compound  symmetry  case  method  remark  result
diamond cubic Si  Fd-3m  Ga on Si's site next to interstitial Ni, charge 0, spin 1/2, about Cs symmetry, nucleus: Si with 1 Ni at 2.33 Å, 3 Si at 2.34 to 2.37 Å and 1 Ga at 2.55 Å, 2.33 Å from the atom with the most spin, mean of 2 alike  hybrid DFT (HSE06)  -  Voronoi spin population of the atom 0.065 electrons; PAW-sphere s spin population of the atom 0.001 electrons; p-orbital spin population in the atom's PAW sphere 0.024 electrons
reaction Mo((CH3)3CN)2Cl2* → Mo(CH3C(CH2)(CH3)N)((CH3)3CN)Cl2* + H* on Mo(110) precovered with 11.4 O per nm²  -  in-plane cell area 1.75 nm²  harmonic transition-state theory on RPBE//rev-vdW-DF2  the layer rearranges into a higher form than its reference, and a lower one may exist; it may split as it lands; the layer has a lower arrangement that the search missed; the barrier may be too high, as the path starts above the reactants' lowest state; may be too fast, as any rise to the separated fragments isn't counted; the reactant is unbound in this method, so this means little  200 °C forward rate constant, log10(k/s⁻¹) -5.0; 300 °C forward rate constant, log10(k/s⁻¹) -1.7; 400 °C forward rate constant, log10(k/s⁻¹) 0.6
O* on Si-terminated PtSi(011) (b < a < c) pre-covered with 15.8 Si nm⁻²  -  in-plane cell area 1.58 nm²  RPBE//rev-vdW-DF2  the same calculation in rev-vdW-DF2 missed its lab check on clean surfaces; the surface itself rearranges; the search may have missed a lower arrangement of the layer  adsorption energy relative to that on the clean surface (positive = destabilized) -0.42 eV
free-standing Hf0.5Zr0.5O2 slab (parent phase: polar orthorhombic Pca21, orientation: (010), cation layers: 6)  -  polarization along c, alternating Hf/Zr cation planes, biaxially strained by +3%, bare surfaces  r2SCAN+rVV10  not checked against measurements; it may have no barrier to the lower form; only metastable  tensile (+) or compressive (−) surface stress along the cell's 5.21 Å axis -2.54 N/m; surface stress ⊥ 5.21 Å cell edge (+ tensile, − compressive) 1.69 N/m; surface shear stress magnitude along the 5.21 Å cell vector 0.02 N/m
reaction TiCpCl3(g) + 2 SiCl4(g) + 13 H2(g) → TiSi2(s) + 5 CH4(g) + 11 HCl(g)  -  -  r2SCAN+rVV10//rev-vdW-DF2  this method missed its lab check, putting depositions too far uphill  ΔE_rxn (electronic) 3.04 eV; Gibbs free energy change at 200 °C for gaseous reactants and products each at 1 bar 3.37 eV; Gibbs free energy change at 300 °C for gaseous reactants and products each at 1 bar 3.20 eV; Gibbs free energy change at 400 °C for gaseous reactants and products each at 1 bar 3.06 eV
V_O near an interface of Hf0.5Zr0.5O2/SiO2/Si(001)  -  0.1 Å into the amorphous SiO2 from interface 2, the first interface of SiO2 with Hf0.5Zr0.5O2  DFT (r2SCAN)  one site in one model; shallow levels aren't counted  ground-state charge state in the p-type limit (E_F at the Si VBM) 2 e; q at E_F = E_CBM of Si 0.00 e
O vacancy with 2 added H atoms near the monoclinic HfO2(001)/amorphous SiO2 interface  -  at a depth of 0.7 Å in monoclinic HfO2 from interface 1  hybrid DFT (HSE06)  one site in one model; not checked against measurements  binding energy (positive if bound) relative to 2 separate atoms of interstitial H 4.7 Å into the monoclinic HfO2 (Fermi level at mid-gap of monoclinic HfO2) 0.76 eV; binding energy (positive if bound) relative to 2 separate atoms of interstitial H 4.7 Å into the monoclinic HfO2 (Fermi level at the CBM of monoclinic HfO2) 1.14 eV
Zn-S bond oxidation in an aqueous medium with H2O2 as the oxidizing agent (ZnS represented by a Zn(OH)(H2O)2-SH cluster)  -  multistep oxidation in 1 M etchant with 3 extra explicit solvent waters  LC-ωPBE-D3(BJ)/SMD//B3LYP-D4  this method missed its lab check; includes the metal's uptake of water; the metal may hold too few waters  Gibbs free energy of the reactant complex relative to the separated reactants at 25 °C -1.1 kJ/mol; Gibbs free energy of the first transition state (Zn-O bond formation and H transfer) relative to the separated reactants at 25 °C 30.0 kJ/mol; Gibbs free energy of the intermediate (bond intact, new non-water ligand on the metal) relative to the separated reactants at 25 °C 3.2 kJ/mol; Gibbs energy of the second transition state relative to the separated reactants (Zn-O forms, S-O forms, Zn-S breaks, O-O breaks and H transfer, 25 °C) 150.8 kJ/mol; product-complex free energy at 25 °C, referenced to the free reactants -162.1 kJ/mol
rutile GeO2  P42/mnm  N on O's site next to N on O's site, charge +1, spin 1/2, about C1 symmetry, nucleus: Ge with 5 O at 1.86 to 1.94 Å and 1 N at 1.96 Å, 2.74 Å from the atom with the most spin  hybrid DFT (HSE06)  this charge is never the stable one  nuclear quadrupole coupling constant C_Q of ⁷³Ge 30.9 MHz; η_Q 0.44; Voronoi spin population of the atom 0.015 electrons; PAW-sphere s spin population of the atom 0.007 electrons; p-orbital spin population in the atom's PAW sphere 0.009 electrons; d-projected spin magnetization within the atom's PAW sphere 0.003 electrons
bare wurtzite ZnO(10-10)  -  ordered monolayer of the alcohol C10H5F17O (R-OH → RO* + H*, R = 1H,1H,2H,2H-perfluorodecyl, H* on a surface anion), areal density 2.39 nm⁻², 2-molecule supercell  optB88-vdW on rev-vdW-DF2 geometries  this kind of calculation missed its lab check; such changes were mostly too negative; protons moved, so the layer isn't quite the equation's product  WF shift vs. uncoated substrate (flat-band vacuum-level step) 0.02 eV
amorphous In-Ga-Zn-O (In:Ga:Zn = 5:1:3)  -  Zn atom (bonded to 4 O; 3.49 Å from the defect) at an O vacancy holding one H (charge +1; as H on metal; the missing O was bonded to 1 In, 1 Ga and 1 Zn; nearest metals Ga at 1.7 Å, Zn at 1.8 Å, In at 2.3 Å, Zn at 3.4 Å and In at 3.5 Å)  HSE06 on r2SCAN geometries  such values missed their lab check; a learned potential made the glass  nuclear quadrupole coupling constant C_Q of ⁶⁷Zn -23.7 MHz
ring fragment cyclo[C(CH2CH3)(SiI3)CHCHCHCH] on Ni/Si-terminated NiSi(010), axes b < a < c  -  -  r2SCAN+rVV10//rev-vdW-DF2  the same calculation in rev-vdW-DF2 missed its lab check  adsorption energy E_ads (negative = bound) -2.53 eV; E_form using CH4, SiH4, HI and H2 gases as references 3.34 eV